Compound	Space group	Theory	ΔH_f [eV/atom]
HfIrCuIn	No. 216	rMS-RPBEl	-0.44
BaPtGa3	I4mm	vdW-DF2	-0.67
Ca2HfOS3	No. 71	MS1	-2.28
Ta2CSb	P63/mmc	RPA@r2SCAN	-0.42